DFT results

Calculations on AlNbRh<sub>2</sub> (P4/mmm, tetragonal) with DFT-PBEsol yield a formation energy of -0.78 eV per atom.
With DFT (LDA), we obtain for NiW (P4/mmm, tetragonal) (remark: without LO-TO splitting) a maximum zone-center phonon frequency (no LO-TO splitting) of 233 cm^-1.